ωB97X-D3(BJ) run on reaction intermediate along the gas-phase insertion pathway from RhCl3 and GeH2 to Rh(GeH2Cl)Cl2, S = 0, new bonds formed and old bonds not yet broken finished: Rh-Cl distance (bond that the reaction breaks) = 2.52 Å, Rh-Cl Mayer bond order (bond that the reaction breaks) = 0.46, Rh-Ge distance (bond that the reaction forms) = 2.27 Å, Rh-Ge Mayer bond order (bond that the reaction forms) = 0.97, Ge-Cl distance (bond that the reaction forms) = 2.23 Å, Ge-Cl Mayer bond order (bond that the reaction forms) = 0.76
ωB97X-D3(BJ) run on gas-phase ligand exchange via proton transfer RhCl(PF3)2 + (CH3)2NNH2 → Rh(CH3N(CH3)NH)(PF3)2 + HCl finished: Rh-Cl distance (reacting bond in the first reactant) = 2.26 Å, Rh-Cl Mayer bond order (reacting bond in the first reactant) = 0.86, Hirshfeld charge on the Rh in the first reactant = 0.13 e, H-N distance (reacting bond in the second reactant) = 1.01 Å, H-N Mayer bond order (reacting bond in the second reactant) = 0.99